{"compound": "HgScOSe", "space_group": "C2/m", "method": "MACE-MPA-0 (machine-learned potential)", "remark": "doubtful: it relaxed to a cell whose proportions differ from the given one's by over 8%; without LO-TO splitting", "highest phonon wavenumber at q = 0 (without LO–TO splitting) [1/cm]": 557}
{"compound": "SnTaNbO6", "space_group": "Cm", "system": "under biaxial strain of +1% in the (001) plane, other dimensions fixed", "method": "LDA", "computed band gap [eV]": 2.3}
{"compound": "half-Heusler TiPtGe", "system": "at p = 5 GPa", "method": "r2SCAN", "computed band gap [eV]": 1.1}
{"compound": "Sc6As2PSe3", "space_group": "C2/m", "method": "r²SCAN+SOC", "formation energy from the elements [eV atom⁻¹]": -1.8}
{"compound": "SrCaCd2", "space_group": "Fm-3m", "system": "lattice parameters set to SrCaAg2 values", "method": "LDA", "average DOS within approximately ±0.2 eV of the Fermi level [states/eV per atom]": 0.627, "average Fermi velocity [10⁵ m/s]": 5.452}
{"compound": "HfGe4SiN8", "space_group": "R3m", "method": "r2SCAN", "V/N [Å^3/atom]": 10}
{"compound": "Ti3PtB4", "space_group": "Pmmm", "method": "PBEsol", "average DOS within approximately ±0.2 eV of the Fermi level [states/eV per atom]": 0.334, "Hill-averaged shear modulus GH [GPa]": 188.6, "E_VRH [GPa]": 451.4, "νH": 0.197, "longitudinal sound speed in the polycrystalline material [km s⁻¹]": 7.972, "transverse sound velocity vt of the polycrystalline aggregate [km s⁻¹]": 4.898}
{"compound": "CsAuO2", "space_group": "Cmcm", "method": "mTASK", "computed band gap [eV]": 2.5}
{"compound": "Ga5P3Se3", "space_group": "Pmm2", "method": "PBEsol", "formation energy from the elements [eV atom⁻¹]": -0.5}
{"compound": "Zn2SnSiAs4", "space_group": "I-42m", "system": "(001) biaxial strain, ε = -0.8%", "method": "HISS", "computed band gap [eV]": 1.1}
{"compound": "FeNi3Al4", "space_group": "P4/mmm", "system": "+2.4% biaxial strain in the (100) plane, other dimensions held", "method": "EAM (force field)", "elastic strain energy [meV/atom]": 6.804, "average in-plane stress (σxx + σyy)/2 (tensile > 0) [GPa]": 2.956}
{"compound": "ZnLaCoAl2", "space_group": "P4/mmm", "method": "r2SCAN", "average DOS within approximately ±0.2 eV of the Fermi level [states/eV per atom]": 0.290}
{"compound": "Bi2ScAlO6", "space_group": "R3", "system": "-0.75% biaxial strain in the (0001) plane", "method": "LDA", "elastic strain energy [meV/atom]": 1.683, "average in-plane stress (σxx + σyy)/2 (tensile > 0) [GPa]": -2.727}
{"compound": "Mg2ZnO3", "space_group": "Immm", "method": "r²SCAN+D3(BJ)", "computed band gap [eV]": 3.7}
{"compound": "AlAsSiS", "space_group": "P3m1", "method": "PBEsol+D3(BJ)", "V/N [Å^3/atom]": 21}
{"compound": "Ba4AuZn", "space_group": "P4/mmm", "system": "on the lattice of Ba4CuZn", "method": "optPBE-vdW", "average DOS within approximately ±0.2 eV of the Fermi level [states/eV per atom]": 1.135}
{"compound": "Ga3AlAs4", "space_group": "Pmm2", "method": "HSE06", "computed band gap [eV]": 1.7, "observed": "Ga0.75Al0.25As (alloy, F-43m): band gap = 1.81 eV (film, 300 K, direct, reflectivity)"}
{"compound": "Li2SrS2", "space_group": "P-3m1", "system": "on the lattice of Li2SrSe2", "method": "evGW0@PBEsol", "computed lowest direct bandgap [eV]": 4.922}
{"compound": "MnFeSe2", "space_group": "P-4m2", "method": "rVV10", "remark": "doubtful: the run may have ended in a false, metastable or unconverged electronic or spin state", "average DOS within approximately ±0.2 eV of the Fermi level [states/eV per atom]": 0.714, "average Fermi velocity [10⁵ m/s]": 2.688, "electron spin polarization in an energy window around EF [%]": 16.29, "Hill-averaged shear modulus GH [GPa]": 23.69, "E_VRH [GPa]": 61.60, "single-crystal elastic constant C11 [GPa]": 105.6}
{"compound": "Pt6AuMn", "space_group": "Fm-3m", "method": "PBEsol", "remark": "not the ground state", "lowest q = 0 optical phonon frequency ν_opt (minus sign if imaginary) [1/cm]": 81.32}
{"compound": "Mg3Ga2O6", "space_group": "R3m", "system": "-1.6% biaxial strain in the (0001) plane", "method": "G0W0+BSE", "BSE refractive index at 589 nm": 1.820}
{"compound": "In2BiSbS6", "space_group": "Pmn21", "system": "+0.75% biaxial strain in the (100) plane", "method": "MACE-MPA-0 (machine-learned potential)", "lowest q = 0 optical phonon frequency ν_opt (minus sign if imaginary) [1/cm]": 13.20}
{"compound": "Cs2Ti2O5", "space_group": "C2/m", "method": "r2SCAN", "total (electronic + ionic) dielectric constant": 11}
{"compound": "CuYTe2", "space_group": "I-42d", "method": "r2SCAN", "harmonic average of the effective mass of holes over crystal directions [m0]": 1.960}
{"compound": "TaWRu", "space_group": "Amm2", "method": "HSE12", "average DOS within approximately ±0.2 eV of the Fermi level [states/eV per atom]": 0.532}
{"compound": "SrMg6Ga2", "space_group": "P4/mmm", "method": "r2SCAN", "average DOS within approximately ±0.4 eV of the Fermi level [states/eV per atom]": 0.352}
{"compound": "Al3B2As4Sb", "space_group": "R3m", "method": "PBEsol+D3(BJ)-ATM", "V/N [Å^3/atom]": 20}
{"compound": "NaBaNb2O6", "space_group": "P4/mmm", "method": "HSE06", "formation energy from the elements [eV atom⁻¹]": -2.7}
{"compound": "PtAsO2F6", "space_group": "Cmmm", "method": "r²SCAN+rVV10", "magnetic moment [Bohr magnetons per atom]": 0.1}
{"compound": "Ti2Nb2CN3", "space_group": "Imm2", "method": "PBEsol", "remark": "without LO-TO splitting", "highest phonon wavenumber at q = 0 (without LO–TO splitting) [1/cm]": 670}
{"compound": "HfCu4Al3", "space_group": "P4/mmm", "system": "lattice parameters set to HfIr4Al3 values", "method": "LDA", "computed band gap [eV]": 0.0}
{"compound": "Sn5SSe2Te2", "space_group": "R3m", "method": "HSE06", "remark": "doubtful", "harmonic average of the effective mass of holes over crystal directions [m0]": 1.192}